DFT results

[r2SCAN + one-dimensional multiphonon theory with HSE06 coupling] HfO2 (hafnium(IV) oxide) in Pca2_1, oxygen vacancy, 4-coordinate O site, mean O–Hf bond length 2.18 Å, spin-only moments 1 μB (charge +1) and 0 μB (charge 0), charge +1 in a higher-lying local minimum (remark: other routes probably dominate; depends on where the coupling is taken; such values missed their lab check badly, and real capture can be far faster): direct multiphonon capture cross-section at 300 K (electron capture at charge +1) = 3.7e-16 cm²
[HISS + one-dimensional multiphonon theory with HSE06 coupling] 4H-SiC in P63mc, Au on Si's site, on the hexagonal site of Si, net spin 1 μB at charge -2 and 0 μB at charge -3 (remark: such values missed their lab check badly, and real capture can be far faster): direct multiphonon capture cross-section at 300 K (electron capture at charge -2) = 8.5e-20 cm²
[HISS + one-dimensional multiphonon theory with HSE06 coupling] GaN (gallium mononitride), tungsten atom occupying a gallium lattice site, total magnetization (μB): 0 for q = +3, 1 for q = +2 (remark: from an extrapolated curve; other routes probably dominate; depends on where the coupling is taken; such values missed their lab check badly, and real capture can be far faster): direct multiphonon capture cross-section at 300 K (electron capture at charge +3) = 9.4e-23 cm²
[HSE06 + one-dimensional multiphonon theory] diamond cubic Si in Fd-3m, interstitial Cl, net spin 0 μB at charge +1 and 1 μB at charge 0 (remark: depends on the cell's size; from an extrapolated curve; near or past the s-wave limit, so it only shows fast capture; depends on where the coupling is taken; such values missed their lab check badly, and real capture can be far faster): direct multiphonon capture cross-section at 300 K (electron capture at charge +1) = 3e-13 cm², direct multiphonon capture cross-section at 150 K (electron capture at charge +1) = 4.9e-13 cm², direct multiphonon capture cross-section at 450 K (electron capture at charge +1) = 2.3e-13 cm², direct multiphonon capture coefficient at 300 K (electron capture at charge +1) = 6.2e-06 cm³/s, activation energy of the capture cross-section near 300 K (electron capture at charge +1) = -0.02 eV
[HISS + one-dimensional multiphonon theory with HSE06 coupling] beta-trisilicon tetranitride, platinum atom occupying a silicon lattice site, total magnetization (μB): 1 for q = -3, 0 for q = -4 (remark: an unsure charge correction; the repulsion is overstated; depends on where the coupling is taken; such values missed their lab check badly, and real capture can be far faster): direct multiphonon capture cross-section at 300 K (electron capture at charge -3) = 4.2e-23 cm²
[HSE06 + one-dimensional multiphonon theory] InGaZnO4 (indium gallium zinc oxide) in P2/m, sulfur atom occupying an oxygen lattice site, cation-ordered structure, O site coordinated by 2 Ga + 2 Zn, average distance 1.99 Å, total magnetic moment 1 μB for q = +3 and 0 μB for q = +2, metastable configuration for q = +3 (remark: one charge is never the lowest (negative U); an unsure charge correction; the repulsion is overstated; such values missed their lab check badly, and real capture can be far faster): direct multiphonon capture cross-section at 300 K (hole capture at charge +2) = 3.2e-24 cm², direct multiphonon capture cross-section at 450 K (hole capture at charge +2) = 1.4e-22 cm², direct multiphonon capture coefficient at 300 K (hole capture at charge +2) = 2.6e-17 cm³/s, activation energy of the capture cross-section near 300 K (hole capture at charge +2) = 0.27 eV
[HISS + one-dimensional multiphonon theory with HSE06 coupling] monoclinic ZrO2 in P21/c, Os on Zr's site, net spin 2 μB at charge 0 and 1 μB at charge -1 (remark: depends on where the coupling is taken; such values missed their lab check badly, and real capture can be far faster): direct multiphonon capture cross-section at 300 K (electron capture at charge 0) = 5e-17 cm²
[r2SCAN + one-dimensional multiphonon theory with HSE06 coupling] bixbyite diindium trioxide, bismuth atom occupying an indium lattice site, In site type: 6 × O at mean 2.19 Å, spin polarization 1 μB at q = +1 and 0 μB at q = 0 (remark: near or past the s-wave limit, so it only shows fast capture; such values missed their lab check badly, and real capture can be far faster): direct multiphonon capture cross-section at 300 K (electron capture at charge +1) = 1.4e-12 cm²
[DD-r2SCAN + one-dimensional multiphonon theory with HSE06 coupling] low quartz (silicon(IV) oxide), interstitial iridium, spin state with total moment 0 μB for defect charge -1 and 1 μB for defect charge -2, metastable form of the defect at charge -1 (remark: the repulsion is overstated; such values missed their lab check badly, and real capture can be far faster): direct multiphonon capture cross-section at 300 K (electron capture at charge -1) = 7e-21 cm²
[HISS + one-dimensional multiphonon theory with HSE06 coupling] β-gallium sesquioxide in C2/m, native gallium interstitial, total magnetization (μB): 0 for q = +3, 1 for q = +2 (remark: one charge is never the lowest (negative U); from an extrapolated curve; near or past the s-wave limit, so it only shows fast capture; such values missed their lab check badly, and real capture can be far faster): direct multiphonon capture cross-section at 300 K (electron capture at charge +3) = 2.6e-12 cm²